Formula & Case & Theory & Remark & Quadrupole coupling C_Q of ¹⁷O [MHz] \\
\hline
melt-quenched amorphous InGaZnO4 (quench rate 3 K/ps) & O atom (bonded to 3 In at 2.09 to 2.11 Å), defect-free, quenched sample 8 & r²SCAN with semicore states & such values missed their lab check; a learned potential made the glass & 2.96 \\